DFT results

According to HSE06 ΔSCF on r2SCAN+rVV10 geometries, a surface Zn atom (bonded to O and 2 F, and to F of the adsorbate; 0.8 Å below the adsorbate-free surface's top heavy atom) beside reacted F2 (split into 2 × F (on Zn)) on fluorinated wurtzite ZnO(10-10), with 11.9 F per nm² (coverage 0.75 per nm²) (remark: its lab check passed, but had no case like this; the surface is metastable, as it has a lower form; other products may be lower) has a core-level Zn 2p3/2 binding-energy shift (relative to the substrate's own line) of 0.44 eV.